{"compound": "hexagonal H3 N1 Na1 O3 P1", "space_group": "No. 173", "system": "silver-for-sodium substitution, 1 in 6", "method": "SG4", "remark": "doubtful: the cell isn't fully relaxed", "theoretical largest energy gap near the Fermi level [eV]": 3.857, "theoretical energy separation between the highest filled and lowest empty states [eV]": 3.857}
{"compound": "SrMnSi", "space_group": "P4/nmm", "system": "(100) surface, 5.9 Å film", "method": "LDA", "remark": "doubtful: it includes the strain energy of another functional's geometry", "E_surf [J/m2]": 1.22}